DFT results

PtCl₂(CO)₂ + HBr → PtBrCl(CO)₂ + HCl (gas-phase protonolysis) | ωB97X-D3(BJ) | interatomic distance R(Pt-Br) of the newly created bond in the first product 2.41 Å | Pt–Br Mayer bond order in the first product (new bond) 0.79 | q_Hirshfeld(Pt) in product 1 0.31 e | interatomic distance R(H-Cl) of the newly created bond in the second product 1.28 Å | Mayer bond order of the second product's new hydrogen–chlorine bond 0.99